Computed values

[DFT-r2SCAN] palladium(II) metaarsenate [#162], interstitial nitrogen (remark: with the framework broken): binding energy for single-N insertion = -4.45 eV
[DFT-r2SCAN] UZrC2 (uranium zirconium carbide) [#166]: atomic volume = 14.3 Å3/atom